Simulation summary

| Compound | Symmetry | Case | experimental value | Theory | Remark | Result |
|---|---|---|---|---|---|---|
| AgCuAl | P3m1 | - | - | PBE+rVV10L | doubtful: the k-mesh, or the interpolation on it, may be too coarse | density of states within about 0.4 eV of the Fermi energy 0.297 states/eV per atom |
| tetragonal WSi2 | I4/mmm | (001) surface, 15.7 Å film | - | PET-MAD-S 1.6 (machine-learned potential) | - | surface energy σ 2.19 J m-2 |
| TiSnS4 | P2/m | 2D sheet, 1 layer | - | PBE+D3(BJ) | - | formation energy per atom -0.82 eV per atom |
| IrNiGeSi | Pmc21 | (010) slab, 17.8 Å film | - | rev-vdW-DF2 | doubtful: it includes the strain energy of another functional's geometry | surface energy σ 2.67 J m-2 |
| MgCdSnSiO6 | R3 | Cu dopant on a Mg site, 1 in 4 | - | DFT-PBEsol | - | cell spin magnetic moment 1 μB; largest atomic spin magnetic moment 0.611 μB |
| alpha-PbO2-type SnO2 | Pbcn | (100) surface, 7.1 Å film | SnO2 (P42/mnm): ionisation energy = 7.9 eV | DFT-r2SCAN | - | IP 8.30 eV |
| MgZnSSe | P3m1 | (11-20) slab, 10.1 Å film | - | SCAN | - | calculated band-gap energy 2.92 eV |
| In3Se2S | Cm | - | - | PBE+D3(BJ) | - | calculated band-gap energy 0.47 eV |
| HfO2 | P42/nmc | (100) slab, 3.6 Å film | - | DFT-PBEsol | - | mean NN distance 1.969 Å; extent of the slab's atomic coordinates along the surface normal 1.869 Å; smallest interatomic separation 1.969 Å |
| In6TeSSe4 | Cm | 2D sheet, 1 layer | - | HSE06@PBE | - | calculated direct gap Eg,dir 1.939 eV |
| AuCuSn2 | P-3m1 | (11-20) surface, 4.2 Å film | - | SevenNet-l3i5 (machine-learned potential) | - | surface energy σ 0.57 J m-2 |
| Lu2GeSiO7 | Cm | - | - | DFT-r2SCAN | - | formation energy per atom -3.17 eV per atom |
| PtSeTe | P-3m1 | (10-10) surface, 17.0 Å film | - | DFT-r2SCAN | doubtful: it includes the strain energy of another functional's geometry | surface energy σ 0.66 J m-2 |
| AuIn4 | Ccce | (001) surface, 12.8 Å film | - | DFT-PBE | doubtful: it includes the strain energy of another functional's geometry | surface energy σ 0.53 J m-2 |
| WMoTe4 | Pmn21 | 2D sheet, 2 layers | - | DFT-r2SCAN | - | E_vac − EF 4.56 eV |
| CaZn3Cu2 | P6/mmm | - | - | DFT-PBEsol | - | density of states within about 0.4 eV of the Fermi energy 0.436 states/eV per atom |